Calculated properties

transition-state theory on rev-vdW-DF2//r2SCAN+rVV10 run on methylated amorphous SiO2 (a model of SiOCH), with 2.8 Si-CH3 and 1.4 OH per nm², reaction O-H* + Ru(tmm)(CO)3 → O-Ru(CO)3(tmm·H)* (Ru(tmm)(CO)3 = tricarbonyl(trimethylenemethane)ruthenium) at a full inhibitor layer of HCOOH (bound by HCOOH + OH* → CHO2* + H2O; 1.4 per nm²), less one molecule per cell,, 1.45 nm² cell, gas at 10 Pa (remark: not checked against measurements; one patch of a glass that a learned potential made; the slab may have a lower form; with estimated vibrations) finished: log10[k(250 °C)/s⁻¹] for the adsorbed precursor state reacting = -11.1
r2SCAN-D4//ωB97X-D3(BJ) run on gaseous Zr(NEt2)2, name: bis(diethylamido)zirconium (remark: a ground state's spin is unsure) finished: singlet–triplet electronic energy gap (E_T − E_S) = -0.04 eV
DFT-r2SCAN run on nitrogen-on-oxygen substitutional defect in InGaZnO4 (amorphous, 3 K/ps cooling), O site with O–In bonds of 2.06, 2.09 and 2.10 Å before defect formation, ε_F at the CBM, μ = ½E(N2) and ½E(O2) (remark: a learned potential made the glass; not checked against measurements, and a related check on crystals missed; one site in one model) finished: defect formation energy, q = +1 = 5.74 eV, defect formation energy, q = -1 = 4.51 eV
ωB97M-V/SMD//B3LYP-D4 run on the aqueous oxidation of the Si-Si bond of SiH(OSiH3)2-SiH3 (a cluster model of silicon's native oxide) by HO2⁻, 3 further explicit waters, etchant at 1 mol/L, multistep oxidation (remark: this method missed its lab check; no saddle was found, so a constrained structure stands in for it; in ωB97M-V/SMD it lies below a neighboring minimum, so is no barrier from that side) finished: first transition-state free energy referenced to the reactants at infinite separation (silicon–oxygen bond formation, 25 °C) = 15.8 kJ mol⁻¹
PBEsol ΔSCF on r2SCAN geometries run on diamond (C), substitutional O atom complexed with a substitutional As atom (O_C–As_C), charge +1, atom: As with 1 O at 1.77 Å and 4 C at 1.78 to 2.20 Å, part of the defect (remark: such values missed their lab check) finished: As 3d binding energy minus that of arsenic substituting for carbon in charge state +1 = -0.22 eV
PBE0-D3(BJ)//ωB97X-D3(BJ) run on the gas-phase dissociative ionization e⁻ + Ge(NH2)3 → Ge(NH2)2 + NH2⁺ + 2 e⁻ (remark: not checked against measurements) finished: thermochemical onset at 0 K = 12.59 eV
ωB97M(2)//PBE0-D3(BJ) run on gas-phase reaction Al(Me-amd)Cl2 → Al(Me-amd)Cl + Cl, Me-amd: N,N'-dimethylacetamidinate (remark: not checked against measurements) finished: enthalpy of reaction at 298 K = 519.2 kJ mol⁻¹
r2SCAN+rVV10 run on a-SiOCN containing 11 at.% H (Si40O40N18C10H14 cell), one NH3 molecule, guest in the most stable position of one cell, its centre 2.4 Å from the nearest atom of the empty glass, nearest guest–host pair H–O at 2.04 Å (remark: not checked against measurements; the glass is a bond-switching model) finished: incorporation energy E_inc (free-gas reference, negative means bound) = -0.80 eV, ZPE correction to the solution energy = 0.15 eV